Simulation summary

monoclinic Pt3Si by rev-vdW-DF2 => ΔE(Pnma − this structure) 0.009 eV per atom